Simulation summary

1. Ca₂NiCoO₆ (I4/m, No. 87): r²SCAN+U intraband plasma frequency 2.40 eV, Fermi velocity v_F (rms) 3.62 ×10⁵ m/s, figure of merit ρ_0λ 34.0 ×10⁻¹⁶ Ω m², lowest Drude plasma frequency 1.72 eV, largest principal plasma frequency 3.37 eV, figure of merit ρλ along the optimal transport axis 20.7 ×10⁻¹⁶ Ω m²
2. Gd₂(CN₂)₃ (R3̄c, No. 167): r²SCAN principal component of the electric field gradient at the gadolinium site -0.69 ×10²¹ V/m², Gd quadrupolar asymmetry parameter η_Q 0.00, abs(C_Q) for Gd 21.1 MHz, highest ν_NQR(Gd) 10.5 MHz, principal component of the electric field gradient at the carbon site -4.15 ×10²¹ V/m², C quadrupolar asymmetry parameter η_Q 0.11
3. Cs₃Rb₂InI₆ (C2/m, No. 12): r²SCAN+rVV10 principal component of the electric field gradient at the rubidium site 1.07 ×10²¹ V/m², Rb quadrupolar asymmetry parameter η_Q 0.06, abs(C_Q) for Rb 3.44 MHz, highest ν_NQR(Rb) 1.72 MHz, principal component of the electric field gradient at the indium site 0.37 ×10²¹ V/m², In quadrupolar asymmetry parameter η_Q 0.36
4. huntite-type gadolinium aluminum borate: r²SCAN bulk modulus B 204 GPa
5. CuInGeSe4 (I-4): r²SCAN+rVV10 Ge 4s-band center vs. VBM (occupied states) -9.75 eV, occupation n_4p per Ge atom 2.2, occupation n_4p per Se atom 4.5, Se 4p-band center vs. VBM (occupied states) -3.04 eV
6. Sr₂Pd₃ZnAs₄ (P4̄m2, No. 115): r²SCAN L* (CIELAB colour) 66, color coordinate a* 10, color parameter b* 9, CIE 1976 a,b chroma 13
7. BaMg2(BO3)2 (P-1): r²SCAN ΔE_hull 71 meV atom⁻¹, energy of cohesion 6.05 eV per atom, density 3.35 g/cm3
8. LaEuPd2As2 (P-3m1): r²SCAN volume 22.3 Å3/atom